Computed values

We ran r²SCAN+rVV10 on BaP4Te2 (Pnma) (at 300 K) and found that its phononic part of the thermal conductivity for heat flow along the crystallographic a axis is 0.91 W/m-K, its phonon thermal conductivity along b is 4.9 W/m-K and its κL along c is 0.94 W/m-K.
When electron carriers in BaSiF6 (R-3m) is calculated with r²SCAN + SOC, the peak thermoelectric power factor per relaxation time at room temperature is 3.0 ×10¹⁰ W/(m K² s), the peak thermoelectric power factor per relaxation time at 600 K is 8.1 ×10¹⁰ W/(m K² s) and the peak thermoelectric power factor per relaxation time at 900 K is 14 ×10¹⁰ W/(m K² s).
When Fe8Ba6S15 (I4/m) is calculated with DFT (r2SCAN), the vib. free energy (50 K) is 33 meV per atom, the vib. free energy (100 K) is 29 meV per atom, the vib. free energy (200 K) is 9 meV per atom, the vib. free energy (298 K) is -21 meV per atom, the vib. free energy (600 K) is -156 meV per atom and the vib. free energy (1000 K) is -394 meV per atom.
We ran DFT (r2SCAN) on Sr3TeO6 (P2_1/c) and found that its mean on-site interatomic force constant (IFC) for Sr is 125 N/m, its mean on-site interatomic force constant (IFC) for Te is 736 N/m and its mean on-site interatomic force constant (IFC) for O is 189 N/m.
When Nd4Cu2O7 (C2/m) is calculated with DFT (r2SCAN), the O a-axis RMS displacement at 298 K is 0.094 Å, the rms displacement of O along the b axis at 298 K is 0.087 Å and the √⟨u_c²⟩ of O at 298 K is 0.092 Å.
We ran r²SCAN+U on Fe9O10 (P-1) (remark: without LO-TO splitting) and found that its highest optical phonon frequency at Γ is 547 cm-1.
We ran DFT (r2SCAN) on Fe2AsP3 (Pm) (remark: signs depend on the cell's orientation) and found that its optical-phonon contribution to the Pockels tensor element r11 is -0.35 pm/V, its optical-phonon contribution to the Pockels tensor element r21 is -0.46 pm/V, its optical-phonon contribution to the Pockels tensor element r31 is -0.35 pm/V, its optical-phonon contribution to the Pockels tensor element r13 is -0.26 pm/V, its optical-phonon contribution to the Pockels tensor element r33 is -0.26 pm/V and its optical-phonon contribution to the Pockels tensor element r62 is -0.17 pm/V.
We ran r²SCAN+rVV10 on Ga3CsS5 (P2_1/c) (at 300 K) and found that its median phonon group velocity (heat-carrying modes, κ_max direction) is 1.3 km/s and its median τ of heat-carrying phonons along the κ_max direction is 11 ps.
When Ti5Si3 (P6_3/mcm) is calculated with DFT (r2SCAN), the average linear thermal expansivity at room temperature is 7.7 ppm/°C, the linear thermal expansivity α averaged over the range 300–1000 K is 8.7 ppm/°C, the fully quasi-harmonic thermal expansion coefficient at room temperature is 8.0 ppm/°C, the electronic contribution to the CTE is 0.1 ppm/°C, the mean Gruneisen coefficient γ(300 K) is 1.40 and the thermal pressure slope αV·KT at room temperature is 3.3 MPa/K. As measured, it has a linear thermal expansion coefficient of 11 10⁻⁶/K (298 K).
When La2Se3 (Pnma) (at 600 K) is calculated with r²SCAN+rVV10, the phononic part of the thermal conductivity for heat flow along the crystallographic a axis is 1.2 W/m-K, the phonon thermal conductivity along b is 1.6 W/m-K and the κL along c is 1.1 W/m-K.
When Sn3WO6 (C2/c) is calculated with r²SCAN and r²SCAN+rVV10, the highest LO frequency of the IR-active modes is 905 cm-1.
We ran HSE06 + SOC on electrons in YIrSi3 (I4mm) and found that its Seebeck coefficient S at T = 600 K and doping concentration 1e+18 cm⁻³ is 1 μV K⁻¹, its Seebeck coefficient S at T = 600 K and doping concentration 1e+19 cm⁻³ is 1 μV K⁻¹, its Seebeck coefficient S at T = 600 K and doping concentration 1e+20 cm⁻³ is 1 μV K⁻¹ and its Seebeck coefficient S at T = 600 K and doping concentration 1e+21 cm⁻³ is 2 μV K⁻¹.
We ran DFT (r2SCAN) on Ga2SeS2 (Imm2) and found that its mean on-site interatomic force constant (IFC) for Ga is 171 N/m, its mean on-site interatomic force constant (IFC) for Se is 139 N/m and its mean on-site interatomic force constant (IFC) for S is 147 N/m.
We ran r²SCAN + SOC on AgZn2GaSe4 (Pm) (remark: The undoped crystal's own electrons and holes change the coefficient by 10 μV/K or more up to 10¹⁹ per cm³ at 300 K, up to 10²⁰ at 600 K and up to 10²⁰ at 900 K, and the second set's often at heavier doping and lower temperature too. Those values, of which some even have their sign reversed, hang on the gap, and on giving electrons and holes the same relaxation time. r2SCAN usually makes a gap too narrow. HSE06 gives these bands a gap of 0.53 eV) and found that its thermopower S at room temperature (undoped, direction of third-highest electrical conductivity) is -129 μV K⁻¹, its thermopower S at 600 K (undoped, direction of third-highest electrical conductivity) is -116 μV K⁻¹ and its thermopower S at 900 K (undoped, direction of third-highest electrical conductivity) is -106 μV K⁻¹.
We ran r²SCAN + SOC on Cd4Te3Se (R3m) (remark: The undoped crystal's own electrons and holes change the coefficient by 10 μV/K or more up to 10¹⁹ per cm³ at 900 K, and the second set's often at heavier doping and lower temperature too. Those values hang on the gap, and on giving electrons and holes the same relaxation time. r2SCAN usually makes a gap too narrow. HSE06 gives these bands a gap of 0.91 eV) and found that its number density of carriers of each sign without doping at room temperature is 4.5e+13 cm⁻³, its number density of carriers of each sign without doping at 600 K is 3.7e+16 cm⁻³ and its number density of carriers of each sign without doping at 900 K is 4.8e+17 cm⁻³.
We ran DFT (r2SCAN) on CoRu (Pmma) and found that its αa (300 K) is 12.5 ppm/°C, its thermal expansion coefficient along the b axis at room temperature is 8.3 ppm/°C and its c-axis CTE at room temperature is 10.1 ppm/°C.